Formula & Symmetry & Case & Functional & Remark & net magnetization [Bohr magnetons per atom] & observed \\
\hline
LaNdTe$_{6}$ & - & ultrathin sheet & r2SCAN+D3(BJ) & - & 0.38 & - \\
ZnCuO$_{2}$ & P$\bar{6}$m2 & - & revPBE & doubtful & 0.00 & - \\
CuNiRh & Fmm2 & - & PBE & doubtful & 0.37 & - \\
ReNiAs & F-43m & on the lattice of ReNiSb & PBE & - & 0.81 & - \\
MnAu2 & I4/mmm & on the lattice of BeAu2 & LDA & - & 1.18 & unstrained MnAu2 (tetragonal, I4/mmm): saturation moment per atom = 1.13 μB (in a saturating field, field-induced ferromagnetic state, fields up to 300 kOe, pulsed-field magnetization) \\
Ba6Ru2CoO12 & Cm & - & r2SCAN & - & 0.14 & - \\
TaFeBa$_{2}$O$_{6}$ & P4/mmm & (001) plane strained biaxially by +3%, remaining dimensions unchanged & PBE & not the ground state & 0.45 & - \\
Sr2HfRuO6 & I4/m & +2.4% uniaxial strain along [110] & PBE & - & 0.20 & - \\
RuZrBa$_{2}$O$_{6}$ & P4/mmm & - & PBE & doubtful & 0.21 & - \\
TiBr$_{3}$ & - & ultrathin sheet & r2SCAN+rVV10 & - & 0.25 & - \\
Mn2AlB2 MAB phase & Cmmm & - & LDA & - & 0.04 & - \\
NiMgKO$_{6}$I & P312 & (0001) in-plane biaxial strain of +3.6% & HSEsol & - & 0.20 & - \\